First-principles data

r²SCAN gives ZrV [Pm-3m, No. 221] (remark: doubtful: it includes the strain energy of another functional's geometry) an energy of mixing from V and Zr in the Im-3m structure of -50.96 meV/atom.